BaVN2 (space group Cmce, No. 64) by DFT-r2SCAN => V/N 16.5 A^3/atom
In2VTe4 (space group P-3m1, No. 164) by r2SCAN+rVV10 => V/N 33.0 A^3/atom